Simulation summary

Q: What does DFT (PBEsol) give for a S atom occupying an O lattice site (next to 1 W) in wolframite-type MgWO4 (1 out of 16)?
A: The substitutional energy is 4.32 eV.

Task: estimate the HSE06 hybrid DFT result for a neutral Au vacancy in Pd7Au2 (space group P-31m) (27-atom cell, Au-rich) (remark: doubtful: it includes the strain energy of another functional's geometry).
Answer: defect formation enthalpy ΔHf 1.44 eV

Q: What does PET-OMAD-S (machine-learned potential) give for a (100) slab of ordered Ga0.8Al0.2P0.2Sb0.8 (space group Imm2) (4.2 Å thick)?
A: The E_surf is 0.51 J m⁻².

Task: estimate the DFT (PBEsol) result for a (110) film of IrCu (about 8 Å thick ({110} on the underlying tetragonal axes), with Ag for the outermost Cu).
Answer: average distance from each atom to its closest neighbor 2.543 Å, z_max − z_min of the atomic positions 6.436 Å and distance from a substituted site to the nearest host atom in the film 2.646 Å

Task: estimate the r2SCAN meta-GGA result for Co substituting for Zn (6-fold site) in Au6Zn8Sn (space group R-3) (1 in 16).
Answer: electronic density of states near the Fermi level (within about 0.4 eV) 0.369 states/eV per atom, spin polarisation in the vicinity of the Fermi level -28.97 %, total spin moment ms of the cell 1.976 μ_B and largest local spin magnetic moment μ_spin 2.003 μ_B

Q: What does HISS+SOC give for a sheet of Ga3TeSeS (space group Cm) (2 layers) (remark: doubtful)?
A: The conduction-band effective mass is 0.39 mₑ.

Task: estimate the r2SCAN meta-GGA result for a (10-10) slab of lanthanum copper silicide (La2Cu3Si) (space group P6_3/mmc) (14.3 Å thick).
Answer: E_surf 0.99 J m⁻²

Q: What does r2SCAN+SOC give for CsAlH2 (space group Cmcm)?
A: The harmonic average of the effective mass of holes over crystal directions is 0.306 mₑ.

Q: What does r2SCAN meta-GGA give for a B atom occupying an Al lattice site (9-fold site) in RuAl3 intermetallic (space group P4_2/mnm) (1 out of 24)?
A: The substitutional energy is 2.12 eV.

Q: What does HSE06 hybrid DFT give for a Cd atom occupying a Ga lattice site (12-fold site) in YCu4Ga6 intermetallic (space group P-6m2) (1 out of 18)?
A: The electronic density of states near the Fermi level (within about 0.4 eV) is 0.268 states/eV per atom.

Q: What does MACE-MPA-0 (machine-learned potential) give for a (0001) slab of MnIr2Al4 intermetallic (space group R-3m) (20.1 Å thick)?
A: The E_surf is 1.62 J m⁻².

Q: What does v2-sregTM give for scandium indium oxide (ScInO) (space group R-3m)?
A: The theoretical energy band gap is 0.00 eV.

Task: estimate the r2SCAN+rVV10 result for the (110) surface of FeAsSe (space group P21/c) (11.8 Å film).
Answer: largest local spin magnetic moment μ_spin 2.780 μ_B

Q: What does HISS give for ordered Cs0.5Rb0.5Ag3Te2 (space group C2/m)?
A: The elastic Debye temperature θD is 103.3 K.

Task: estimate the HSE06 hybrid DFT result for In substituting for Zn in ZnSiO3 (space group R3m) (1 in 7) (remark: doubtful: it includes the strain energy of another functional's geometry).
Answer: substitutional energy 1.92 eV

Task: estimate the DFT (PBEsol) result for Pt2Zn4AlSi (space group P-6m2).
Answer: C33 265.1 GPa, C44 34.69 GPa, Hill-averaged Poisson ratio 0.335, isotropic aggregate VP 4.699 km/s, transverse sound velocity vt of the polycrystalline aggregate 2.340 km/s and elastic Debye temperature θD 316.6 K

Task: estimate the r2SCAN meta-GGA result for a Ge atom occupying a Sn lattice site in barium scandium tin oxide (Ba3ScSn2O9) (space group P-3m1) (1 out of 6).
Answer: electronic density of states near the Fermi level (within about 0.4 eV) 0.591 states/eV per atom

Task: estimate the BEEF-vdW result for an As atom occupying a S lattice site (site 8 of 8) in ordered Hf0.5Zr0.25Ti0.25S2 (space group P1) (1 out of 16) (remark: doubtful: it includes the strain energy of another functional's geometry).
Answer: substitutional energy 2.72 eV

Task: estimate the r2SCAN meta-GGA result for Ca2Y2Au3 (space group R-3m).
Answer: a 5.062 Å and lattice constant c 24.81 Å

Task: estimate the HISS+SOC result for a (100) slab of ordered Mg0.2Cd0.4Hg0.4S (space group I-4m2) (6.2 Å thick).
Answer: theoretical direct band gap 2.543 eV

Task: estimate the PET-MAD-S 1.6+D3(BJ) (machine-learned potential) result for ordered In0.5Ga0.5S0.25Se0.75 (space group Pm).
Answer: G_VRH 18.33 GPa, polycrystalline Young's modulus (Hill) 45.90 GPa and Hill-averaged Poisson ratio 0.252

Q: What does rVV10 give for vanadium tungsten tantalum sulfide (VW2TaS8) (space group P3m1)?
A: The electronic density of states near the Fermi level (within about 0.4 eV) is 0.291 states/eV per atom, the spin polarisation in the vicinity of the Fermi level is -18.08 % and the largest local spin magnetic moment μ_spin is 0.800 μ_B.

Q: What does HISS give for IrAg2Zn8 intermetallic (space group Immm)?
A: The electronic density of states near the Fermi level (within about 0.4 eV) is 0.203 states/eV per atom.

Task: estimate the SOGGA result for a neutral W-on-Mn antisite in VWMoMn (space group F-43m) (32-atom cell) (remark: doubtful: the moment doesn't fit the electron count, so bands are partly filled on this k-mesh).
Answer: total spin moment ms of the cell 0.556 μ_B and largest local spin magnetic moment μ_spin 0.133 μ_B